First-principles data

MnCo<sub>2</sub>Al(110) surface (space group Fm-3m), 9.9 Å film by DFT-HSE06 => calculated VBM–CBM gap 0.00 eV
Ba<sub>2</sub>AgO<sub>4</sub>(001) surface (space group I4/mmm), 12.9 Å film by DFT (LDA) => density of electronic states g(E) within roughly 0.2 eV on either side of the Fermi level 0.562 states/eV per atom
SrPdIn4 (space group Cmcm) by DFT-r2SCAN => bulk modulus B 56 GPa
Sr4Te3 (space group R-3m) by vdW-DF-cx (remark: doubtful: it includes the strain energy of another functional's geometry) => ΔE<sub>f</sub> -1.54 eV/atom
InGa<sub>2</sub>As<sub>3</sub> (space group C222<sub>1</sub>), Mg<sub>In</sub> defect, 1 in 4 by DFT-HSE06 => calculated largest spacing between adjacent energy levels near the Fermi level 1.000 eV, calculated gap between the highest occupied and lowest unoccupied levels 0.000 eV
Ag<sub>3</sub>Te (space group P6<sub>3</sub>/mmc) by AM05 (remark: doubtful: it includes the strain energy of another functional's geometry) => ΔE<sub>f</sub> 0.04 eV/atom
Rh<sub>2</sub>B(001) surface (space group Pnnm), 7.9 Å film by DFT-r2SCAN => surface formation energy 2.68 J/m2
Sr2CoReO6 (space group P21/c), neutral Re vacancy, 40-atom cell, from the pure elements by DFT-r2SCAN (remark: not the ground state) => E<sub>form</sub> 4.86 eV
A15 V3Pt (space group Pm-3n), Sn substituting for Pt, 1 in 8 by r²SCAN+SOC => density of electronic states g(E) within roughly 0.4 eV on either side of the Fermi level 1.060 states/eV per atom
Ti<sub>2</sub>Ag (space group I4/mmm) by PBEsol+DMFT => largest persistent d-electron local moment in the paramagnet 0.122 μB, highest instantaneous on-site magnetic moment of the d electrons 1.678 μB
Mg<sub>2</sub>AgPd<sub>3</sub>Al<sub>4</sub> (space group P1) by DFT-r2SCAN => average distance d<sub>avg</sub> from Pd to the 11 nearest atoms 2.817 Å
Pd3S (space group Cmcm), Br substituting for S, 1 in 8 by DFT-HSE06 => density of electronic states g(E) within roughly 0.4 eV on either side of the Fermi level 0.314 states/eV per atom
SrCaAg(100) surface (space group I4mm), 5.7 Å film by DFT (LDA) => surface formation energy 0.97 J/m2
ordered Hf<sub>0.25</sub>Zr<sub>0.25</sub>Ti<sub>0.5</sub>N(11-20) surface (space group R-3m), 4.7 Å film by PET-OMat-S (machine-learned potential) => surface formation energy 2.58 J/m2
ordered Ga<sub>2</sub>P<sub>0.5</sub>Sb<sub>0.5</sub>Bi (space group P-42m) by DFT-r2SCAN => calculated VBM–CBM gap 0.00 eV
TlHfS2F (space group P21/m) by SevenNet-l3i5 (machine-learned potential) => volume 24.4 Å^3/atom
Ca3Hf2SnN6 (space group C2/m) by vdW-DF => volume 13.8 Å^3/atom
ZnAl5S8 (space group I-4m2), neutral Al vacancy (4-fold site), 28-atom cell, from the pure elements by SevenNet-0 (machine-learned potential) => E<sub>form</sub> 1.11 eV
Ti<sub>2</sub>In<sub>2</sub>N (space group R-3m) by SG4 (remark: doubtful: it includes the strain energy of another functional's geometry) => ΔE<sub>f</sub> -0.91 eV/atom
Cd<sub>2</sub>ZnSeTe<sub>2</sub> (space group I-4m2) by DFT-r2SCAN => CBM effective mass 0.10 m₀
ordered Hf<sub>0.2</sub>Ti<sub>0.8</sub>Te<sub>2</sub> (space group P-3m1), V<sub>Te</sub><sup>0</sup> defect (site 5 of 5), 45-atom cell by r²SCAN+D3(BJ) => mean radial shift ⟨Δr⟩ of the defect's first neighbours (negative if inward) 0.308 Å, largest displacement magnitude among host-lattice atoms 0.348 Å
willemite-II Si3N4 (space group I-43d), C substituting for N, 1 in 16 by DFT-PBEsol => calculated largest spacing between adjacent energy levels near the Fermi level 2.377 eV, calculated gap between the highest occupied and lowest unoccupied levels 0.738 eV [lab value: undoped Si3N4 (amorphous): band gap = 5.0 eV (298 K)]
ordered MgPt<sub>2</sub>Al<sub>0.5</sub>Ga<sub>1.5</sub> (space group Fmm2) by BEEF-vdW (remark: doubtful: it includes the strain energy of another functional's geometry) => ΔE<sub>f</sub> -0.67 eV/atom
ordered Ca<sub>2</sub>NCl<sub>0.5</sub>I<sub>0.5</sub>(11-20) surface (space group R-3m), 9.2 Å film by DFT-PBEsol => ionization energy 3.29 eV
FePt<sub>5</sub>Zn<sub>4</sub>(110) surface (space group P4/mmm), 6.0 Å film by DFT-r2SCAN => surface formation energy 1.83 J/m2
Mg<sub>2</sub>Pd<sub>3</sub>Si (space group R-3m), Ge<sub>Si</sub> defect, 1 in 4 by r²SCAN+SOC => density of electronic states g(E) within roughly 0.4 eV on either side of the Fermi level 0.243 states/eV per atom
Li2CuPS4 (space group Aem2) by DFT-PBEsol => volume 18.2 Å^3/atom
PtAg<sub>5</sub> (space group P4/mmm) by DFT-r2SCAN => volume 16.8 Å^3/atom
MgPb<sub>2</sub>S<sub>3</sub> (space group P-3m1) by DFT-r2SCAN => directionally averaged hole effective mass (harmonic mean) 0.255 m₀
VCrPd<sub>14</sub> (space group P4/mmm), v<sub>Pd</sub><sup>0</sup> defect (site 2 of 5), 32-atom cell by DFT-r2SCAN => density of electronic states g(E) within roughly 0.4 eV on either side of the Fermi level 1.192 states/eV per atom, spin polarization near E<sub>F</sub> 32.15 %, largest on-site spin moment 3.351 μB
TaW<sub>2</sub>MoN<sub>4</sub> (space group P-6m2) by HSEsol+SOC => calculated VBM–CBM gap 0.00 eV
Pd<sub>4</sub>Cu (space group I4/mmm) by DFT-r2SCAN => a-axis length 2.735 Å, cell parameter along the c axis 19.07 Å, density 11.39 g/cm^3, mean nearest-neighbor separation 2.662 Å, smallest interatomic separation 2.613 Å